DFT results

Within HSE06 with r2SCAN's spin-orbit shift, 1L-ZnPS<sub>3</sub>/1L-GaS is found to have a calculated band gap of GaS of 3.297 eV and a calculated band gap of ZnPS<sub>3</sub> of 3.430 eV.
V/3C-SiC(110) was studied in DFT-r2SCAN, where its γ<sub>int</sub> equals 0.78 J m-2.
P63/mmc Hf2S(0001) on I-42m Cu2CdGeSe4(001) was studied in r2SCAN+rVV10 with HSE06 band edges (remark: this method failed a lab check: a barrier's change between two metals on one substrate), where its electron barrier height equals -0.03 eV and its hole barrier height equals 0.86 eV.
Cmcm VB(001) on Pnma GeS(100) was studied in r2SCAN+rVV10 (remark: this method failed a lab check: work of separation), where its work of separation W<sub>sep</sub> equals 2.11 J m-2.